* tetragonal CGe₂LaMo₂ [P4/mmm]: r2SCAN density of states within about 0.2 eV of the Fermi level 0.476 states/eV per atom
* hexagonal BaGeZn [P6₃/mmc]: PBEsol density of states within about 0.2 eV of the Fermi level 0.293 states/eV per atom, Drude plasma energy (mean over directions) 2.102 eV, Drude plasma energy (in the basal plane) 2.409 eV, Drude plasma energy (along c) 1.285 eV, resistivity times mean free path, ρλ (mean over directions) 51.21 10⁻¹⁶ Ω m², resistivity times mean free path, ρλ (in the basal plane) 40.85 10⁻¹⁶ Ω m²
* cubic AlLa [Pm3̄m]: WC density of states within about 0.2 eV of the Fermi level 0.456 states/eV per atom, mean Fermi velocity 4.060 10⁵ m/s
* orthorhombic AgCu [Pmmn]: r²SCAN-L density of states within about 0.2 eV of the Fermi level 0.319 states/eV per atom, mean Fermi velocity 10.37 10⁵ m/s
* trigonal AuPd₂Sn₂ [P3m1], at 3 GPa: LDA density of states within about 0.2 eV of the Fermi level 0.326 states/eV per atom
* rhombohedral BIn₃PSb₃ [R3m]: AM05 density of states within about 0.2 eV of the Fermi level 0.086 states/eV per atom
* trigonal Se₆TaTiZr [P3m1], +1.5% biaxial strain in the (0001) plane: optB88-vdW density of states within about 0.2 eV of the Fermi level 0.414 states/eV per atom
* D022 Ni₃V: PBEsol (remark: doubtful: the average over energy may be far from the value at the Fermi level itself, and can even change the other way) density of states within about 0.2 eV of the Fermi level 0.661 states/eV per atom
* AlB2-type vanadium diboride, +3% uniaxial strain along [0001], other dimensions held: r2SCAN density of states within about 0.2 eV of the Fermi level 0.419 states/eV per atom, mean Fermi velocity 4.778 10⁵ m/s, energy relative to the unstrained cell 10.57 meV/atom, uniaxial stress, positive in tension 14.23 GPa
* trigonal Bi₂LaMgNi₂ [P3̄m1]: HSE06 density of states within about 0.2 eV of the Fermi level 0.401 states/eV per atom, shear modulus (Hill average) 31.44 GPa, Young's modulus (Hill average) 83.58 GPa, elastic constant C11 138.2 GPa, elastic constant C12 75.20 GPa, elastic constant C13 51.43 GPa
* Zr6GaSi [Pm-3], on the lattice of Nb6GaSi: r2SCAN density of states within about 0.2 eV of the Fermi level 1.151 states/eV per atom
* tetragonal AlAu₂BaCa [I4̄m2], on the lattice of BaCaMgAu2: HSE12s density of states within about 0.2 eV of the Fermi level 0.509 states/eV per atom
* ZnPtSb [F-43m]: mBEEF density of states within about 0.2 eV of the Fermi level 0.329 states/eV per atom, mean Fermi velocity 9.638 10⁵ m/s
* rhombohedral Al₅As₂N₂Sb [R3m], on the lattice of Ga5N2As2Sb: optB86b-vdW (remark: doubtful) density of states within about 0.2 eV of the Fermi level 0.075 states/eV per atom
* trigonal Hg₂Rh₃Sb [P3̄m1]: LDA density of states within about 0.2 eV of the Fermi level 0.737 states/eV per atom
* orthorhombic CdO₄Sn₃ [Amm2], on the lattice of Sn3ZnO4: LDA density of states within about 0.2 eV of the Fermi level 0.071 states/eV per atom
* WNb4 [C2/m]: LDA density of states within about 0.2 eV of the Fermi level 1.206 states/eV per atom
* V6CoSe2 [P-62m], on the lattice of Ti6CoSe2: AM05 density of states within about 0.2 eV of the Fermi level 1.437 states/eV per atom, spin polarisation near the Fermi level 7.71 %, largest spin moment on one atom 0.151 μB
* tetragonal ordered Ba₀.₇₅Sr₀.₂₅ [P4/mmm]: HSE06 (remark: doubtful: the average over energy may be far from the value at the Fermi level itself, and can even change the other way) density of states within about 0.2 eV of the Fermi level 1.113 states/eV per atom
* trigonal AgAl₃Ti [P3m1]: optB88-vdW density of states within about 0.2 eV of the Fermi level 0.643 states/eV per atom
* Ba2SrSiCl2 [Immm]: r²SCAN+rVV10 density of states within about 0.2 eV of the Fermi level 0.157 states/eV per atom
* tetragonal GeTiV [I4/mmm], +0.5% uniaxial strain along [100]: r2SCAN density of states within about 0.2 eV of the Fermi level 0.520 states/eV per atom, energy relative to the unstrained cell 0.043 meV/atom, uniaxial stress, positive in tension 0.194 GPa
* SrLaNb2O6 [I-42m]: PBEsol density of states within about 0.2 eV of the Fermi level 0.355 states/eV per atom
* NiAs-type CuSn, +3% shear strain between [0001] and [11-20]: r²SCAN+SOC density of states within about 0.2 eV of the Fermi level 0.318 states/eV per atom, mean Fermi velocity 11.60 10⁵ m/s, energy relative to the unstrained cell 2.811 meV/atom, shear stress 1.611 GPa
* orthorhombic AlCoIrTi [Pmmm], on the lattice of TiCoNiAl: LAK density of states within about 0.2 eV of the Fermi level 0.286 states/eV per atom, mean Fermi velocity 4.527 10⁵ m/s, spin polarisation near the Fermi level 85.72 %, largest spin moment on one atom 1.281 μB
* trigonal Ga₂Ir₂MgY [P3̄m1], -1% biaxial strain in the (0001) plane: HSE06 density of states within about 0.2 eV of the Fermi level 0.159 states/eV per atom, energy relative to the unstrained cell 3.759 meV/atom, mean in-plane stress, positive in tension -3.442 GPa
* tetragonal AuCu₂Zn [I4̄m2]: HISS density of states within about 0.2 eV of the Fermi level 0.217 states/eV per atom, mean Fermi velocity 15.02 10⁵ m/s
* tetragonal AsCoLa [I4₁md], on the lattice of LaRhAs: PBEsol density of states within about 0.2 eV of the Fermi level 1.023 states/eV per atom, spin polarisation near the Fermi level -23.84 %, largest spin moment on one atom 0.349 μB
* trigonal C₄SiTa₂W [P3m1], +0.8% biaxial strain in the (0001) plane: LDA density of states within about 0.2 eV of the Fermi level 0.497 states/eV per atom, energy relative to the unstrained cell 1.574 meV/atom, mean in-plane stress, positive in tension 2.445 GPa
* orthorhombic Co₂Si₂TaTi [Amm2]: TM density of states within about 0.2 eV of the Fermi level 0.743 states/eV per atom
* Mo2AlRh [Cmmm], on the lattice of Mo2IrRh: r2SCAN density of states within about 0.2 eV of the Fermi level 0.699 states/eV per atom, mean Fermi velocity 3.898 10⁵ m/s, Drude plasma energy (mean over directions) 5.433 eV, resistivity times mean free path, ρλ (mean over directions) 9.256 10⁻¹⁶ Ω m²
* monoclinic HfS₂Se₂Te₂Zr₂ [Cm]: HISS density of states within about 0.2 eV of the Fermi level 0.024 states/eV per atom